Computed values

[PET-OMat-S (machine-learned potential)] Cu2Fe2Co2SnGe3 [Pmm2]: E_form = -0.08 eV per atom
[r²SCAN] AuCu₃Zn₄ [No. 123], indium dopant on a zinc site, 1-in-16 replacement: substitution energy E_sub = 0.54 eV
[HISS] RbMgCrBr6 [P312], (11-20) surface, 6.6 Å film: net spin moment = 0.33 μB per atom
[PBEsol+DMFT] WMo2VTe8 [Pmm2], I substituting for Te (site 3 of 4), 1 in 16: max. long-lived d moment (PM state) = 0.656 μ_B, largest instantaneous d-shell magnetic moment = 2.063 μ_B
[PET-MAD-S 1.6 (machine-learned potential)] TaNb₃C₂ [No. 31], (100) surface plane, slab thickness = 7.7 Å: surface energy γ = 3.36 J m⁻²
[PBEsol] D022 NbPd₃, scandium dopant on a palladium site (site 1 of 2), 1-in-27 replacement: DOS near EF (about ±0.4 eV) = 0.551 states/eV per atom
[MACE-MPA-0 (machine-learned potential)] RuCo₂CuAl₄ [No. 123], gallium dopant on a cobalt site (site 1 of 2), 1-in-8 replacement: substitution energy E_sub = 1.43 eV
[r2SCAN+rVV10] TiTaNb₆ [No. 38]: DOS near EF (about ±0.4 eV) = 1.357 states/eV per atom
[HSE06] Ca3YNi8 [Cm], neutral Y-on-Ca antisite (next to 3 Ca, 12 Ni and 1 Y), 36-atom cell, from the pure elements (remark: doubtful: it includes the strain energy of another functional's geometry): defect formation enthalpy ΔHf = -0.82 eV
[HSE06] BaMg₆Sn₂ [No. 123], neutral tin on the magnesium site (14-fold site), supercell size: 36 atoms, reference: pure elements (remark: doubtful: it includes the strain energy of another functional's geometry): defect formation enthalpy ΔHf = -0.22 eV
[PBEsol] UWB₄ [No. 65], neutral oxygen interstitial, 24-atom host supercell (remark: doubtful): M_tot per cell = 0.000 μ_B, maximum local spin moment = 0.000 μ_B
[r²SCAN] MgSc₅N₆ [No. 12], (010) surface plane, slab thickness = 14.2 Å: calculated band gap = 0.00 eV
[HSE06] CaAlB₃O₇ [No. 67]: calculated largest energy gap near the Fermi level = 7.282 eV, calculated HOMO-LUMO gap = 7.282 eV
[r²SCAN] Ru3CuAl2 [P-3m1], (11-20) surface, 6.3 Å film: mean nearest-neighbour distance = 2.512 Å, height difference between the highest and lowest nuclei in the film = 4.250 Å, minimum interatomic distance = 2.440 Å
[HSE06] Ni₄Cu₄Zn [No. 139]: DOS near EF (about ±0.2 eV) = 0.405 states/eV per atom
[r²SCAN] Ga₆N₅As [No. 8], neutral oxygen interstitial, 24-atom host supercell: maximum displacement of a host atom from its unrelaxed position = 0.588 Å
[r²SCAN] BaPt [No. 194], (112̄0) surface plane, slab thickness = 10.0 Å: mean nearest-neighbour distance = 2.889 Å, height difference between the highest and lowest nuclei in the film = 7.847 Å, minimum interatomic distance = 2.731 Å
[vdW-DF-cx] Cs2KInBr4 [P2/m], neutral Cs-on-K antisite, 32-atom cell: calculated largest energy gap near the Fermi level = 3.022 eV, calculated HOMO-LUMO gap = 3.022 eV
[PBEsol] Hf6PdRhCo2Cu2Al6 [P-6] (remark: doubtful: the average over energy may be far from the value at the Fermi level itself, and can even change the other way): DOS near EF (about ±0.4 eV) = 0.410 states/eV per atom
[HSE06] Ta4W4Mo3 [C2/m], (110) surface, 8.9 Å film: DOS near EF (about ±0.2 eV) = 0.624 states/eV per atom
[r2SCAN+rVV10] NiSn [No. 191]: DOS near EF (about ±0.2 eV) = 0.596 states/eV per atom
[MACE-MPA-0 (machine-learned potential)] TiIn2 [Cmmm]: frequency of the lowest Γ-point optical mode (negative values denote imaginary frequencies) = 84.46 1/cm
[HSE12s] SmAu₂Si₂ [No. 139], (100) surface plane, slab thickness = 4.3 Å: E_vac − EF = 4.14 eV
[PBEsol] La₂AuCu [No. 31], (100) surface plane, slab thickness = 9.3 Å (remark: doubtful): DOS near EF (about ±0.2 eV) = 0.996 states/eV per atom
[HSE06] NbPd2 [Immm]: DOS near EF (about ±0.4 eV) = 0.496 states/eV per atom
[r²SCAN] HfSiC₂ [No. 115], neutral lithium interstitial, 32-atom host supercell: maximum displacement of a host atom from its unrelaxed position = 0.126 Å
[PBEsol] Ir₃Rh₁₅Al₁₆Ga₂ [No. 1], pair arrangement: intermediate: DOS near EF (about ±0.4 eV) = 0.354 states/eV per atom, pair binding energy (negative = bound) = -0.034 eV
[BEEF-vdW] RuRhAl₁₂ [No. 38], neutral vacant aluminum site (next to 9 Al, 1 Rh and 1 Ru), 28-atom host supercell: DOS near EF (about ±0.4 eV) = 0.298 states/eV per atom
[SevenNet-0+D3(BJ) (machine-learned potential)] beta-ZnC₂O₄, cadmium dopant on a zinc site, 1-in-4 replacement: substitution energy E_sub = 0.39 eV
[WC] CoAgAl₂ [No. 225], (110) surface plane, slab thickness = 8.5 Å: calculated band gap = 0.00 eV
[SevenNet-l3i5 (machine-learned potential)] Nb₂RuTe₄ [No. 12] (remark: without LO-TO splitting): top zone-centre optical mode = 201 1/cm
[PBEsol] Hf₄IrAs [No. 124], (101) surface plane, slab thickness = 6.3 Å: surface energy γ = 1.96 J m⁻²